clean RuO2(110), etch step NF3(g) → F (on 1 Ru) + NF2 (on 1 Ru) (NF3 breaking its N-F bond), lateral cell area of 1.18 nm² by r2SCAN+rVV10 (remark: r2SCAN+rVV10's magnetism here may be an artefact) → fluorine-nitrogen distance in the transition-state geometry, for the bond that breaks 1.61 Å, lower bound on the imaginary frequency of the first-order saddle point 327 cm^-1